{"compound": "product complex for the gas-phase ligand-exchange reaction MoO2I2 + AlH3 → MoH(O)2I + AlH2I", "system": "multiplicity = 1", "method": "ωB97X-D3(BJ)", "length of the Mo–I bond that is cleaved in the reaction [Å]": 2.72, "Mayer bond order of the Mo–I bond broken in the reaction": 0.88, "length of the Al–H bond that is cleaved in the reaction [Å]": 4.01, "Mayer bond order of the Al–H bond broken in the reaction": 0.00, "r(Mo–H) for the bond made in the reaction [Å]": 1.68, "Mayer bond order for the molybdenum–hydrogen bond established in the course of the reaction": 0.90}